DFT results

Within LAK on r2SCAN geometries, an O atom (bonded to 1 In, 1 Ga and 2 Zn; 3.93 Å from the defect) at an O vacancy (charge 0; the missing O was bonded to 1 In and 2 Ga; nearest metals Ga at 1.9 Å, In at 2.2 Å, Ga at 3.0 Å, In at 3.0 Å and Zn at 3.5 Å) in am-InGaZnO4 (remark: such values missed their lab check; a learned potential made the glass; includes a lasting rearrangement of the glass) is found to have a nuclear quadrupole coupling constant C_Q of ¹⁷O of -2.08 MHz.